Calculated properties

We ran HSE03 on GaCd2LiS4 (I-42m) ((001)-plane biaxial strain: +3%) (remark: without LO-TO splitting) and found that its highest phonon wavenumber at q = 0 (without LO–TO splitting) is 337 cm⁻¹.

We ran DFT (PBEsol) on FeLaGe3 (I4mm) (remark: without LO-TO splitting) and found that its highest phonon wavenumber at q = 0 (without LO–TO splitting) is 315 cm⁻¹.

When ZnHg2MgTe4 (R3m) is calculated with vdW-DF3-opt1 (remark: doubtful: it includes the strain energy of another functional's geometry), the E_f is -0.34 eV atom⁻¹.

When Nb2GaC MAX phase (P63/mmc) (-0.75% biaxial strain in the (0001) plane) is calculated with DFT (PBEsol), the lowest zone-center optical phonon frequency (negative if imaginary) is 82.87 cm⁻¹.

When hexagonal diamond Sn (P63/mmc) (-1.5% biaxial strain in the (0001) plane) is calculated with MACE-MPA-0 (machine-learned potential), the E_strain is 3.670 meV/atom and the average in-plane stress (σ_xx + σ_yy)/2 (tensile > 0) is -1.126 GPa.

When YCu5Te (P4/mmm) is calculated with DFT (r2SCAN) (remark: doubtful: two programs disagree under PBEsol), the average volume per atom is 17.5 Å3/atom.

When InLaS2 (Amm2) is calculated with mBEEF (remark: doubtful: the gap is so narrow that the bands may be inverted), the m_h* (harmonic average over directions) is 0.346 mₑ.

When WPt2Cu (P4/mmm) (-0.75% biaxial strain in the (100) plane) is calculated with DFT (r2SCAN), the average volume per atom is 14.2 Å3/atom.

We ran DFT (r2SCAN) on In3Zn3Co3Zr2Hf (Imm2) and found that its average volume per atom is 16.0 Å3/atom.

When CaGeIn4O8 (R3m) is calculated with rMS-RPBEl, the E_f is -1.52 eV atom⁻¹.

We ran r2SCAN+rVV10 on Hf5S2Se6Te2 (P3m1) and found that its E_f is -1.49 eV atom⁻¹.

We ran DFT (LDA) on WRu2Cu (Fm-3m) and found that its average volume per atom is 13.3 Å3/atom.

When Al4ZnCa (F-43m) is calculated with hybrid DFT (HSE06), the electronic DOS in a window of about ±0.2 eV centered on the Fermi energy is 0.447 states/eV per atom.

We ran SOGGA on Ni3Na2 (C2/m) and found that its electronic DOS in a window of about ±0.4 eV centered on the Fermi energy is 1.120 states/eV per atom, its spin polarisation of the electronic states near the Fermi level is -43.20 % and its largest atomic spin magnetic moment is 0.410 μ_B.

When CaAcGaO4 (I4mm) is calculated with DFT (r2SCAN) (remark: doubtful), the m_h* (harmonic average over directions) is 4.771 mₑ.

We ran DFT (PBEsol) on Cs2SeSO5 (P1) and found that its average volume per atom is 23.7 Å3/atom.